Calculated properties

Task: estimate the r2SCAN+rVV10 result for Fr5AuH4 (space group Immm).
Answer: computed direct band gap 1.73 eV, computed E_gap with SO coupling 1.66 eV and computed spin-orbit-corrected direct band-gap energy 1.66 eV

Q: What does HSE give for CsRb2Bi (space group Fm-3m)?
A: The computed direct band gap is 1.04 eV, the computed E_gap with SO coupling is 0.48 eV and the computed spin-orbit-corrected direct band-gap energy is 0.57 eV.